Simulation summary

Within LDA, the (110) tetragonal ScTiCu4Al2 surface (I41/amd) (10.7 Å slab) is found to have a density of states within about 0.2 eV of the Fermi level of 0.551 states/eV per atom.
Within PBEsol, neutral Zn on the La site (12-fold site) in tetragonal La3ScZn4 (P4/mmm) (32-atom host supercell) is found to have a density of states within about 0.4 eV of the Fermi level of 0.937 states/eV per atom.
Within PBEsol, Pd substituting for Sc in thortveitite (Sc2Si2O7) (C2/m) (25% Pd) is found to have a net spin moment of the cell of 1 μB and a largest spin moment on one atom of 0.580 μB.
tetragonal Pd2In3 (P4/mbm) was studied in v2-sregTM, where its density of states within about 0.2 eV of the Fermi level equals 0.366 states/eV per atom.